bare Mo(110), surface Mo atom (bonded to 10 Mo, and to F of the adsorbate; level with the adsorbate-free surface's top heavy atom; one of 2 alike) beside reacted HF (split into F (on Mo) and H (on Mo)), coverage 0.89 per nm² by r2SCAN on r2SCAN+rVV10 geometries (remark: other products may be lower) => Q_Bader of Mo (ground state) 0.14 e, q_Bader(Mo) with the core hole (hole charge included) -0.27 e